ordered Hf3Te1.5Se0.5 (Amm2)
functional: HSE12s
remark: doubtful: it includes the strain energy of another functional's geometry
ΔE_mix vs. I4/mmm Hf3Te2 and I4/mmm Hf3Se2: 7.829 meV/atom